Computed values

SrZnSi<sub>2</sub>N<sub>4</sub> [I-4] by WC -> hole mass (harmonic mean over directions) 1.665 m_e
Na<sub>2</sub>Li<sub>2</sub>SrP<sub>2</sub> [R-3m] by r²SCAN+D3(BJ)-ATM (remark: doubtful) -> hole mass (harmonic mean over directions) 0.489 m_e
TiP<sub>2</sub>O<sub>6</sub>F<sub>2</sub> [P-3] by LDA (remark: doubtful) -> hole mass (harmonic mean over directions) 4.073 m_e
Be<sub>2</sub>Mg<sub>2</sub>OTe<sub>3</sub> [P-4m2] by mBJ -> hole mass (harmonic mean over directions) 0.522 m_e
Ca4Nb2Se9 [P63/m] by r2SCAN (remark: doubtful) -> hole mass (harmonic mean over directions) 0.720 m_e
Ti2Sn3C5 [P3m1] by r2SCAN -> hole mass (harmonic mean over directions) 0.427 m_e
KMgCuSe2 [P2/c] by r2SCAN -> hole mass (harmonic mean over directions) 1.254 m_e
CsMgAuSe<sub>2</sub> [P2/c] by TASK (remark: doubtful) -> hole mass (harmonic mean over directions) 0.634 m_e
Al4PAsSb2 [P-4m2] by r2SCAN -> hole mass (harmonic mean over directions) 0.243 m_e
AgAl<sub>2</sub>O<sub>3</sub>Br [Cm] by PBEsol (remark: doubtful) -> hole mass (harmonic mean over directions) 0.566 m_e
CsMgAgO<sub>2</sub> [Cmme] by PBEsol -> hole mass (harmonic mean over directions) 0.634 m_e
Ga<sub>4</sub>Se<sub>5</sub>S [Cm] by HSE06+D3(BJ) (remark: doubtful) -> hole mass (harmonic mean over directions) 0.549 m_e
BaZrS<sub>3</sub> [R-3c] by vdW-DF-C09 -> hole mass (harmonic mean over directions) 0.318 m_e
Ba<sub>2</sub>Sr<sub>2</sub>SbBr<sub>5</sub> [Immm] by PBEsol -> hole mass (harmonic mean over directions) 0.545 m_e, shear modulus (Hill average) 11.91 GPa, Young's modulus (Hill average) 30.64 GPa, highest zone-centre vibration of the computed cell 142.4 cm⁻¹, energy of mixing from Sr4SbBr5 and Ba4SbBr5 in the C2/m structure -19.38 meV/atom, Poisson's ratio (Hill average) 0.287
RbMg<sub>3</sub>ZnPAs<sub>2</sub> [Pmm2] by LDA -> hole mass (harmonic mean over directions) 0.695 m_e
Sr<sub>3</sub>Ag<sub>2</sub>Mg<sub>2</sub>P<sub>4</sub> [P-3m1] by r2SCAN -> hole mass (harmonic mean over directions) 0.169 m_e, shear modulus (Hill average) 41.79 GPa, Young's modulus (Hill average) 101.9 GPa, elastic constant C11 131.8 GPa, elastic constant C12 41.95 GPa
SrCaSe<sub>6</sub> [P-4] by AM05 -> hole mass (harmonic mean over directions) 1.550 m_e
CaLi4P2 [R-3m] by r2SCAN -> hole mass (harmonic mean over directions) 0.441 m_e
K<sub>2</sub>LiI<sub>2</sub>Br [Immm] by PBEsol+D3(BJ) -> hole mass (harmonic mean over directions) 1.446 m_e
Mg<sub>6</sub>ZrO<sub>8</sub> [Fm-3m] by r2SCAN (remark: doubtful) -> hole mass (harmonic mean over directions) 2.050 m_e
Cd4SSeTe2 [P-42m] by LDA -> hole mass (harmonic mean over directions) 0.113 m_e, shear modulus (Hill average) 15.67 GPa, Young's modulus (Hill average) 42.71 GPa, elastic constant C11 65.36 GPa, elastic constant C12 45.88 GPa
In<sub>2</sub>Ga<sub>3</sub>P<sub>4</sub>As [Imm2] by r2SCAN -> hole mass (harmonic mean over directions) 0.196 m_e, highest zone-centre vibration of the computed cell 371.0 cm⁻¹
Sr<sub>2</sub>AuO<sub>2</sub>I [R-3m] by r2SCAN (remark: doubtful) -> hole mass (harmonic mean over directions) 6.565 m_e
Ga4Se3S5 [P1] by r2SCAN -> hole mass (harmonic mean over directions) 1.274 m_e, highest zone-centre vibration of the computed cell 405.8 cm⁻¹, energy of mixing from GaSe2 and GaS2 in the P1 structure 1.233 meV/atom